First-principles data

crystal  system  functional  r(Cu–Si) for the bond formed in the first product [Å]  Cu-Si Mayer BO (bond formed, product 1)  Hirshfeld charge of Cu in the first product [e]  length of the newly formed Si–O bond in the second product [Å]  MBO(Si–O) for the new bond in the second product  Hirshfeld partial charge q(Si) in the second product [e]
the gas-phase silylation Cu(dmap)2 + Si2H6 → Cu(SiH3)(dmap) + SiH3OCH(CH2N(CH3)2)(CH3)  dmap: 1-dimethylamino-2-propoxide  ωB97X-D3(BJ)  2.31  0.94  0.47  1.66  1.21  0.32